First-principles data

Compound	Space group	Method	Remark	Result
gas-phase reaction [ZnH2]2 → 2 ZnH2	-	a collision-limit estimate on ωB97M-V//PBE0-D3(BJ)	not checked against measurements	log10 of an upper bound on the high-pressure rate constant in s⁻¹ (200 °C) 10.5; log10 of an upper bound on the high-pressure rate constant in s⁻¹ (300 °C) 11.3; log10 of an upper bound on the high-pressure rate constant in s⁻¹ (400 °C) 11.9
B20 CoSi	No. 198	rev-vdW-DF2	-	highest phonon frequency, without LO-TO splitting 441 cm-1; zero-point energy 0.051 eV/atom; vibrational entropy at 298 K per mole of formula units 42.5 J/(mol K)